Calculated properties

Q: What does HSE06 ΔSCF on r2SCAN+rVV10 geometries give for an O atom (bonded to C; one of 3 alike) of intact adsorbed dicobalt hexacarbonyl tert-butylacetylene on pristine monoclinic ZrO2(-111) (coverage 0.75 × 10¹⁴ cm⁻²) (remark: not checked against measurements; at best metastable, as a reacted form is lower; less sure, as electrons probably drifted into a level that the hole pulls down)?
A: The core-level O 1s binding-energy shift (relative to O bonded to C in gaseous CCTBA) is -1.34 eV.

Q: What does r2SCAN ΔSCF give for an O atom (bonded to 1 H at 0.99 Å and 3 Hf at 2.23 to 2.66 Å; bonded to the added H; 2.8 Å into the amorphous HfO2 from the electrode's outer plane) at H on O's site (1.9 Å into the amorphous HfO2 from the electrode's outer plane) in a stack of metal-insulator-metal structure with Pt(111) electrodes and an amorphous HfO2 dielectric (remark: atoms' shifts narrowly missed their lab check; one small model of the interface; the stack has a lower, rebuilt form; includes a wider rearrangement of the stack; atoms move off their sites; the shift's zero is unsure by a few tenths of an eV)?
A: The core-level O 1s binding-energy shift (relative to the mean line 3 to 5.5 Å from the metal in the amorphous HfO2 without the defect) is 0.97 eV.

Q: What does RPBE ΔSCF on r2SCAN+rVV10 geometries give for an O atom (bonded to Ti of the surface; accepting an H bond from O) of reacted H2O2 (split into O (on Ti) and H2O (with no bond to the surface)) on TiN(111) with NH adsorbed at 100% of the lattice positions that the next N atoms would occupy (coverage 1.08 × 10¹⁴ cm⁻²) (remark: not checked against measurements; an idealized termination; other products may be lower)?
A: The core-level O 1s binding-energy shift (relative to O bonded to H and O in gaseous H2O2, after adding the adsorbate-free surface's work function) is -9.13 eV.

Q: What does r2SCAN ΔSCF give for the (Mg(Zn)–Ag(Zn)) defect complex in ZnO (charge -1, atom: O with 1 Mg at 1.91 Å, 2 Zn at 1.91 Å and 1 Ag at 2.28 Å, 1.9 Å from the defect) (remark: such values missed their lab check)?
A: The core-level O 1s binding-energy shift (relative to the perfect crystal) is -1.18 eV, the initial-state part of the O 1s shift (relative to the perfect crystal) is -1.24 eV and the final-state (screening) part of the O 1s shift (relative to the perfect crystal) is 0.06 eV.